formula & case & theory & remark & unrelaxed charge transition level from E$_{VBM}$, 0 → -1 in the 0 geometry [eV] & vertical charge transition level below the CBM, charge 0 to -1 [eV] & unrelaxed charge transition level from E$_{VBM}$, -1 → 0 in the -1 geometry [eV] & vertical charge transition level below the CBM, charge -1 to 0 [eV] & unrelaxed charge transition level from E$_{VBM}$, -1 → -2 in the -1 geometry [eV] & vertical charge transition level below the CBM, charge -1 to -2 [eV] \\
\hline
AlO glass (atomic ratio Al:O = 40:60) & Tl$_\text{Al}$ defect, mean of the individual site values & HSE06 hybrid DFT & this method missed its lab check; a learned potential made the glass & 5.23 & 0.23 & 1.47 & 4.00 & 4.51 & 0.96 \\